Rb2AgNp3S8 in P1
functional: r²SCAN+rVV10
site-projected magnetic moment of Ag: -0.06 Bohr magnetons

BaCuVS3 in Cmcm
functional: r²SCAN
site-projected magnetic moment of Cu: -0.06 Bohr magnetons
site-projected magnetic moment of V: 1.89 Bohr magnetons

CeEu2B2N4 in Immm
functional: r²SCAN
site-projected magnetic moment of Ce: 0.54 Bohr magnetons
site-projected magnetic moment of Eu: 6.41 Bohr magnetons
site-projected magnetic moment of N: -0.08 Bohr magnetons

Na2PaU2Se6 in C2/m
functional: r²SCAN+rVV10
site-projected magnetic moment of Pa: 1.09 Bohr magnetons
site-projected magnetic moment of U: 2.58 Bohr magnetons

FeCo7Ni2 in P-1
functional: r²SCAN
site-projected magnetic moment of Fe: 2.95 Bohr magnetons
site-projected magnetic moment of Ni: 0.74 Bohr magnetons

MnCmO3 in Pnma
functional: r²SCAN+U
site-projected magnetic moment of Mn: -3.34 Bohr magnetons
μCm: 6.38 Bohr magnetons

RbNpSeS in R3m
functional: r²SCAN+rVV10
site-projected magnetic moment of Np: 3.70 Bohr magnetons
site-projected magnetic moment of Se: -0.04 Bohr magnetons
site-projected magnetic moment of S: -0.04 Bohr magnetons

LaCuON in P4/nmm
functional: r²SCAN
site-projected magnetic moment of Cu: 0.43 Bohr magnetons
site-projected magnetic moment of N: 0.48 Bohr magnetons

Rb2CuMnI6 in Cm
functional: r²SCAN+U+rVV10
site-projected magnetic moment of Cu: -0.23 Bohr magnetons
site-projected magnetic moment of Mn: 4.40 Bohr magnetons

Rb2NaCaF6 in Fm-3m
functional: r²SCAN
site-projected magnetic moment of F: 0.17 Bohr magnetons

FeNi3 in Pmmm
functional: r²SCAN
site-projected magnetic moment of Fe: 3.05 Bohr magnetons
experiment: FeNi3 (Cu3Au type, Pm-3m): ordered moment = 2.97 μB (for Fe, ordered, neutron diffraction)

CsEuS2 in R-3m
functional: r²SCAN+rVV10
site-projected magnetic moment of Eu: 6.32 Bohr magnetons
site-projected magnetic moment of S: -0.18 Bohr magnetons

Ba4Zn5Al in I4mm
functional: r²SCAN
site-projected magnetic moment of Ba: 0.07 Bohr magnetons

Ti6NbGa5 in Immm
functional: r²SCAN
site-projected magnetic moment of Nb: -0.09 Bohr magnetons

KLi6RhO6 in R-3m
functional: r²SCAN
site-projected magnetic moment of Rh: 0.99 Bohr magnetons
site-projected magnetic moment of O: 0.12 Bohr magnetons

HfNiRuGa in F-43m
functional: r²SCAN
site-projected magnetic moment of Ni: 0.37 Bohr magnetons
site-projected magnetic moment of Ru: 0.21 Bohr magnetons